1. adsorbate-free Ir(111), band of the rock of CH3 bonded to C (mixed with the twist of CH2 bonded to C and Ir; twist of CH2 bonded to C and Zn; the highest in wavenumber of 3 such; 2 modes per cell) at the reacting site before the step ZnEt* → Zn* + Et* (earlier: ZnEt2 dissociates at its bond to Et), 1.0 nm² cell: r2SCAN+rVV10 (remark: not checked against measurements; noisy force constants) absolute IR intensity A per cell (E-field perpendicular to the surface) 0.0 km/mol
2. hydroxylated α-Al2O3(0001) with a bridging OH density of 15.3 nm⁻², band of the skeletal bend at CH bonded to two C and Ru (2 modes per cell) at the reacting site after the step Ru(chd)(CO)3 → Ru(chd)(CO)2* + CO (chd = 1,3-cyclohexadiene), 1.4 nm² cell: r2SCAN+rVV10 (remark: not checked against measurements; the product may have lower forms) absolute IR intensity A per cell (E-field perpendicular to the surface) 12 km/mol